Calculated properties

Task: estimate the HSE06 result for holes trapped by the film itself in a-O-Sc (40 at.% Sc, balance O) (remark: this method missed its lab check; a learned potential made the glass).
Answer: 1σ site-to-site variation in the vertical trap level above E_V, charge state change +1 to 0 0.29 eV

Task: estimate the HSE06 result for the point defect Be_Si in a-Si3N4 (remark: this method missed its lab check in oxides; a learned potential made the glass).
Answer: 1σ site-to-site variation in the vertical trap level above E_V, charge state change -1 to -2 0.71 eV

Q: What does HSE06 give for Br on O's site in amorphous Ta2O5 (remark: this method missed its lab check; a learned potential made the glass; only 2 of 6 sites gave a value)?
A: The 1σ site-to-site variation in the vertical trap level above E_V, charge state change -1 to 0 is 0.05 eV.

Q: What does HSE06 give for the point defect Nb_Si in a-O-Si-N (36.4 at.% Si and 18.2 at.% N, balance O) (remark: this method missed its lab check in oxides; a learned potential made the glass; HSE06 spreads holes too much in silica)?
A: The 1σ site-to-site variation in the vertical trap level above E_V, charge state change +1 to 0 is 0.45 eV, the 1σ site-to-site variation in the vertical trap level above E_V, charge state change 0 to +1 is 0.45 eV, the 1σ site-to-site variation in the vertical trap level above E_V, charge state change 0 to -1 is 0.45 eV and the 1σ site-to-site variation in the vertical trap level above E_V, charge state change -1 to 0 is 1.16 eV.

Q: What does HSE06 give for the point defect C_O in a-O-Y (40 at.% Y, balance O) (remark: this method missed its lab check; a learned potential made the glass)?
A: The 1σ site-to-site variation in the vertical trap level above E_V, charge state change +2 to +1 is 0.36 eV, the 1σ site-to-site variation in the vertical trap level above E_V, charge state change +1 to +2 is 0.32 eV, the 1σ site-to-site variation in the vertical trap level above E_V, charge state change +1 to 0 is 0.37 eV, the 1σ site-to-site variation in the vertical trap level above E_V, charge state change 0 to +1 is 0.38 eV, the 1σ site-to-site variation in the vertical trap level above E_V, charge state change -1 to 0 is 0.26 eV and the 1σ site-to-site variation in the vertical trap level above E_V, charge state change -1 to -2 is 0.30 eV.

Q: What does HSE06 give for As on Al's site in amorphous HfAl2O5 (remark: this method missed its lab check; a learned potential made the glass; only 3 of 6 sites gave a value)?
A: The 1σ site-to-site variation in the vertical trap level above E_V, charge state change 0 to -1 is 0.37 eV.

Q: What does HSE06 give for the point defect Re_W in a-O-W (25 at.% W, balance O) (remark: this method missed its lab check; a learned potential made the glass; only 3 of 6 sites gave a value)?
A: The 1σ site-to-site variation in the vertical trap level above E_V, charge state change +1 to 0 is 0.42 eV.

Q: What does HSE06 give for the point defect H_N in a-Al-N (50 at.% N, balance Al) (remark: this method missed its lab check in oxides; a learned potential made the glass; only 2 of 6 sites gave a value)?
A: The 1σ site-to-site variation in the vertical trap level above E_V, charge state change +1 to +2 is 0.04 eV and the 1σ site-to-site variation in the vertical trap level above E_V, charge state change +1 to 0 is 0.10 eV.

Q: What does HSE06 give for the point defect O_i in a-O-Ga (40 at.% Ga, balance O) (remark: this method missed its lab check; a learned potential made the glass; often inside a band)?
A: The 1σ site-to-site variation in the vertical trap level above E_V, charge state change -1 to -2 is 0.18 eV.

Task: estimate the HSE06 result for the point defect P_Zr in a-O-Zr (33.3 at.% Zr, balance O) (remark: this method missed its lab check; a learned potential made the glass).
Answer: 1σ site-to-site variation in the vertical trap level above E_V, charge state change 0 to +1 0.55 eV, 1σ site-to-site variation in the vertical trap level above E_V, charge state change 0 to -1 0.32 eV and 1σ site-to-site variation in the vertical trap level above E_V, charge state change -1 to 0 0.28 eV

Task: estimate the HSE06 result for the point defect As_Ga in a-O-In-Ga-Zn (14.3 at.% In, 14.3 at.% Ga and 14.3 at.% Zn, balance O) (remark: this method missed its lab check; a learned potential made the glass; only 3 of 6 sites gave a value).
Answer: 1σ site-to-site variation in the vertical trap level above E_V, charge state change -1 to 0 0.12 eV

Task: estimate the HSE06 result for the point defect C_O in a-O-Al-Mg (28.6 at.% Al and 14.3 at.% Mg, balance O) (remark: this method missed its lab check; a learned potential made the glass).
Answer: 1σ site-to-site variation in the vertical trap level above E_V, charge state change +2 to +1 0.33 eV, 1σ site-to-site variation in the vertical trap level above E_V, charge state change +1 to +2 0.44 eV, 1σ site-to-site variation in the vertical trap level above E_V, charge state change +1 to 0 0.50 eV, 1σ site-to-site variation in the vertical trap level above E_V, charge state change 0 to +1 0.47 eV, 1σ site-to-site variation in the vertical trap level above E_V, charge state change -1 to 0 0.48 eV and 1σ site-to-site variation in the vertical trap level above E_V, charge state change -2 to -1 0.16 eV

Task: estimate the HSE06 result for the point defect Ru_La in a-O-La (40 at.% La, balance O) (remark: this method missed its lab check; a learned potential made the glass).
Answer: 1σ site-to-site variation in the vertical trap level above E_V, charge state change +3 to +2 0.42 eV, 1σ site-to-site variation in the vertical trap level above E_V, charge state change +2 to +1 0.18 eV, 1σ site-to-site variation in the vertical trap level above E_V, charge state change +1 to +2 0.12 eV, 1σ site-to-site variation in the vertical trap level above E_V, charge state change +1 to 0 0.13 eV, 1σ site-to-site variation in the vertical trap level above E_V, charge state change 0 to +1 0.14 eV and 1σ site-to-site variation in the vertical trap level above E_V, charge state change 0 to -1 0.16 eV

Task: estimate the HSE06 result for S on O's site in amorphous In2O3 (remark: this method missed its lab check; a learned potential made the glass; only 2 of 6 sites gave a value).
Answer: 1σ site-to-site variation in the vertical trap level above E_V, charge state change 0 to +1 0.12 eV

Q: What does HSE06 give for the point defect Cr_Si in a-O-Na-Si (22.2 at.% Na and 22.2 at.% Si, balance O) (remark: this method missed its lab check; a learned potential made the glass; HSE06 spreads holes too much in silica; only 3 of 6 sites gave a value)?
A: The 1σ site-to-site variation in the vertical trap level above E_V, charge state change 0 to +1 is 0.29 eV.

Task: estimate the HSE06 result for the point defect Cl_O in a-O-Si (33.3 at.% Si, balance O) (remark: this method missed its lab check; a learned potential made the glass; HSE06 spreads holes too much in silica).
Answer: 1σ site-to-site variation in the vertical trap level above E_V, charge state change -1 to 0 0.08 eV